With r2SCAN+rVV10, we obtain for the band of the rock of CH3 bonded to C (the 2nd highest in wavenumber of 3 such; 3 modes per cell) at the reacting site before the step O-H* + O-Hf(NEtMe)3* → (O)2Hf(NEtMe)2* + HNEtMe (earlier: Hf(NEtMe)4 binds at O-H and loses NEtMe as HNEtMe) on amorphous SiO2 with 4.1 OH per nm² (1.5 nm² cell) (remark: one small patch, and a learned potential made the glass) a proportion of the band due to the named motion of 24 %.
With r2SCAN+rVV10, we obtain for the band of the Hf-Cl stretch of Cl bonded to Hf (mixed with the skeletal bend at Hf bonded to seven O; 2 modes per cell) at the reacting site after the step O-HfCl3* + H2O → O-HfCl2(OH)* + HCl (earlier: HfCl4 binds at O-H and loses Cl as HCl) on hydroxylated monoclinic HfO2(-111), with 2.3 terminal OH and 2.3 bridging OH per nm² (1.3 nm² cell) (remark: the product may have lower forms; less sure, as it couples to atoms that were held) a proportion of the band due to the named motion of 38 %.
With r2SCAN+rVV10, we obtain for the band of the antisymmetric deformation of CH3 bonded to N (4 modes per cell) at the reacting site after the step N-H* + SiMe3(NMe2) → N-SiMe2(NMe2)* + CH4 on (0001)-oriented β-Si3N4 with 6.0 NH2 and 6.0 NH surface species per nm² (computational cell 1.5 nm² in area) (remark: the product may have lower forms) a proportion of the band due to the named motion of 77 %.
With r2SCAN+rVV10, we obtain for the band of the torsion of CH3 bonded to N (mixed with the torsion of CH3 bonded to C; Hf-N stretch of N bonded to two C and Hf; one mode per cell) at the reacting site after the step Si-H* + Hf(NEtMe)4 → Si-Hf(NEtMe)3* + HNEtMe on fully H-covered Si(111) surface (one terminal H per first-layer Si) (computational cell 1.2 nm² in area) (remark: the product may have lower forms) a proportion of the band due to the named motion of 40 %.
Calculations on the band of the antisymmetric Ga-N stretch of NH bonded to three Ga (mixed with the skeletal bend at NH bonded to three Ga; skeletal bend at Ga bonded to three N and O; 11 modes per cell) on GaN(10-10) with 1 ML OH atop surface Ga and 1 ML H atop surface N (one per site) (computational cell 1.0 nm² in area) with r2SCAN+rVV10 (remark: less sure, as it couples to atoms that were held) yield a proportion of the band due to the named motion of 56 %.
Calculations on the band of the antisymmetric Al-F stretch of F bonded to two Al (mixed with the motion of the slab's own bonds; one mode per cell) on non-crystalline Al2O3 with fluorine at an areal density of 7.2 atoms/nm² (computational cell 1.1 nm² in area) with r2SCAN+rVV10 (remark: one small patch, and a learned potential made the glass; less sure, as it couples to atoms that were held) yield a proportion of the band due to the named motion of 66 %.
Calculations on the band of the rock of CH3 bonded to Si (mixed with the antisymmetric Si-C stretch of CH3 bonded to Si; the 3rd highest in wavenumber of 3 such; 2 modes per cell) at the reacting site after the step N-H* + SiMe3(NMe2) → N-SiMe3* + HNMe2 on AlN(10-10) with 1 ML NH2 atop surface Al and 1 ML H atop surface N (one per site) (computational cell 0.9 nm² in area) with r2SCAN+rVV10 (remark: the product may have lower forms) yield a proportion of the band due to the named motion of 61 %.
Calculations on the band of the antisymmetric deformation of CH3 bonded to C (mixed with the scissor of CH2 bonded to C and N; 6 modes per cell) at the reacting site after the step O-H* + Hf(NEtMe)4 → O-Hf(NEtMe)3* + HNEtMe on (2×1)-reconstructed Ge(100) surface with each dimer capped by one OH and one H and all OH on the same side of the row (computational cell 1.3 nm² in area) with r2SCAN+rVV10 (remark: the product may have lower forms) yield a proportion of the band due to the named motion of 72 %.
With r2SCAN+rVV10, we obtain for the band of the antisymmetric deformation of CH3 bonded to Ru and Si (mixed with the antisymmetric deformation of CH3 bonded to Si; the higher in wavenumber of 2 such; 2 modes per cell) at the reacting site before the step Cl* + SiMe3* → SiMe3Cl (earlier: SiMe3Cl dissociates at its bond to Cl) on bare Ru(0001) (1.0 nm² cell) a proportion of the band due to the named motion of 72 %.